Simulation summary

## freestanding (001)-oriented tetragonal HfO2 (P42/nmc) thin film with a thickness of 2 cation layers, 2 O removed from each face of the 25 Å² slab cell with 2 F added for each one, indexed using cell edges of 3.6, 3.6 and 5.2 Å
PBEsol on r2SCAN+rVV10 geometries results
remark: not checked against measurements; the film left that phase as it relaxed, and what it became depends on the search; the bare film was held to its symmetry
energy change from the bare film (per O replaced by 2 F, taking up HF and giving off H2O, negative if favorable): -2.082 eV

## freestanding (001)-oriented Hf0.5Zr0.5O2 thin film 4 cation layers thick, cut from the ferroelectric orthorhombic Pca2_1 phase, polarization along the c axis, alternating Hf/Zr layers, per 26 Å² surface cell: 2 adsorbed H2O per side, 1 H⁺ moved from the positive to the negative side
HSE06 on r2SCAN+rVV10 geometries results
remark: not checked against measurements; rough, as the bare film leaves this phase
energy change from the bare film (per cell, taking up H2O, negative if favorable): -4.839 eV